DFT results

When the recoil ejection of Si from the surface of clean Si0.5Ge0.5(100)-p(2×2) surface with buckled dimers (kick along the outward normal to the Si atom, which has 2 Si-Ge and 1 Si-Si bonds to the surface and lies 0.90 Å below the highest atom, 1.22 nm² cell at 0 K, one trajectory after a recoil of 6.718 eV) is calculated with r2SCAN molecular dynamics, the silicon height increase Δh at 8.03 fs is 0.54 Å, the silicon height increase Δh at 16.8 fs is 1.07 Å, the silicon height increase Δh at 24.73 fs is 1.51 Å, the silicon height increase Δh at 35.13 fs is 2.04 Å, the silicon height increase Δh at 47.83 fs is 2.55 Å and the silicon height increase Δh at 65.32 fs is 3.07 Å.